DFT results

r2SCAN meta-GGA predicts that Si_In-Be_In in cubic indium phosphide in F-43m, #216 (charge 0, Cs symmetry, local vibrational mode: the 10th highest of 12 found about its light atoms, in a phonon gap) (remark: its lab check passed, but had no case like this; further local modes may be missing; the cell may be too small) has a wave number within the harmonic approximation of 241 cm-1.